Calculated properties

1. dissociation of adsorbed CH2OH into adsorbed CH2 and OH on the Si-terminated Mo5Si3(110) surface: rev-vdW-DF2 C-O bond length in the transition state (breaking bond) 1.88 Å, TS imaginary mode frequency with a frozen slab (absolute value) 374 cm⁻¹, transition-state net Bader charge of the adsorbate -0.90 e, ZPE correction to Ea,fwd -0.10 eV
2. H-covered Si(110) with one adatom bound to each topmost Si, etch step (*Si)(*SiH)2SiH + HF(g) → (*Si)(*SiH)SiHF + *SiH2 (HF breaking the Si-Si chain bond), simulation cell of 1.25 nm²: transition-state theory on HSE06-D3(BJ)//r2SCAN+rVV10 (remark: r2SCAN+rVV10 missed its lab check on barriers) log10 reaction rate (s⁻¹ per free site, from gas, 1 Torr, 25 °C) -28.0, log10 reaction rate (s⁻¹ per free site, from gas, 1 Torr, 250 °C) -14.5, log10 reaction rate (s⁻¹ per free site, from gas, 1 Torr, 600 °C) -7.2, log₁₀ of the surface reaction rate constant k (s⁻¹) from the adsorbed state at 25 °C -21.2
3. H-covered Ge(001)-2×1, with its top layer of Si, band of the wag of SiH2 bonded to two Ge (2 modes per cell) at the reacting site before the step H* + H* → H2(g) (with both atoms from the first of two neighbouring top atoms that aren't dimerised (SiH-H and SiH-H); each site atom also has an outer H), in-plane cell area of 2.6 nm²: rev-vdW-DF2 (remark: not checked against measurements) integrated IR absorption intensity per cell, polarised along the surface normal 0.0 km/mol
4. clean TiN (100) facet, reaction [C4H9O3P]H* + RuO4 → [C4H9O3P]ORuO2(OH)* at a full inhibitor layer of butylphosphonic acid (bound by BuPO3H2 → PC4H10O3* + ½ H2; 5.6 per nm²), 1.78 nm² surface unit cell, gas-phase pressure of 10 Pa: transition-state theory on optB88-vdW//r2SCAN+rVV10 (remark: not checked against measurements; an unconfirmed saddle; its electronic state is in doubt; the adsorbed precursor is ionized, so this holds only at about one per cell; with estimated vibrations) Arrhenius activation energy of the surface reaction starting from the adsorbed state at 250 °C 1.36 eV, base-10 logarithm of the unimolecular rate constant from the adsorbed state in s⁻¹ at 250 °C -2.3
5. an O vacancy in amorphous InGaZnO4 of low density (5.24 g/cm³), 168-atom sample no. 5: DD-PBE0 + transition-state theory with r2SCAN prefactors (remark: a learned potential made the glass; not checked against measurements; corrected for the glass's own relaxation) Ea from an Arrhenius fit of the defect diffusivity over 100–400 °C, charge state +2 2.18 eV, log10 of the Arrhenius prefactor of the diffusivity in cm²/s for charge +2 between 100 and 400 °C 0.3
6. pseudomorphic Fe film on Au(100), 3 ML film: r2SCAN+rVV10 work function (WF) 3.79 eV, minimum first-layer–substrate Au distance 2.68 Å, Bader charge q per atom, first atomic layer 0.40 e, magnitude of the Hirshfeld spin population N↑ − N↓ per atom in the top layer 3.24 μ_B, Ed − EF of the surface layer -1.65 eV
7. BN in F-43m, C on B's site next to interstitial H, charge +1, C3v symmetry, atom: the defect's H, with 1 N and 1 C as neighbours: r2SCAN meta-GGA N-H-C angle 180 °, H···A distance (A = nearest acceptor faced by N–H, here N) 2.03 Å, donor–acceptor distance d(N···N) for the closest acceptor faced by N–H 2.87 Å, ∠N–H···N (nearest acceptor faced by N–H) 135 °
8. decomposition of adsorbed Mo((CH3)3CN)2 to adsorbed Mo((CH3)3CN) and adsorbed (CH3)3CN on the (111) surface of molybdenum: rev-vdW-DF2 (remark: this method missed its lab check) forward barrier Ea,fwd, referenced to the adsorbed reactant 1.25 eV
9. the reaction Ru(Me-amd)2(CO)2* + O* → Ru(CH3NC(CH3)NCH2)(Me-amd)(CO)2* + OH* on Ru(0001), Me-amd: N,N'-dimethylacetamidinate: rev-vdW-DF2 (remark: this method missed its lab check) activation energy Ea (reference: reactants adsorbed separately) 1.63 eV
10. the reaction SiClF3* → SiF3* + Cl* on Si-terminated tetragonal WSi2(112): rev-vdW-DF2 (remark: this method missed its lab check) forward barrier Ea,fwd, referenced to the adsorbed reactant 0.50 eV, TS energy vs. gas-phase reactant 0.22 eV
11. Si DB with three Si nearest neighbours near the interface of Si(001)/SiO2/HfO2, 0.6 Å into the Si from interface 4, the lower (001) face of Si against SiO2, total charge 0, reaction: Si• + NH3 → Si-NH2 + H: HSE06 hybrid DFT (remark: one path at one site in one model; the bonds that change differ from those named; the released atom ends up bonded, not free; not checked against measurements) activation barrier in the forward direction 1.49 eV
12. methylated a-SiO2 (SiOCH model) with 2.8 Si-CH3 and 1.4 OH per nm², reaction O-H* + Ru(cymene)(chd) → O-Ru(cymene)(chd·H)* (Ru(cymene)(chd) = (1,3-cyclohexadiene)(p-cymene)ruthenium), A = 1.45 nm² per cell: r2SCAN+rVV10 (remark: one patch of a glass that a learned potential made; the slab may have a lower form) H–C bond length of the newly formed bond in the product 1.09 Å, Ru–O bond length of the newly formed bond in the product 2.15 Å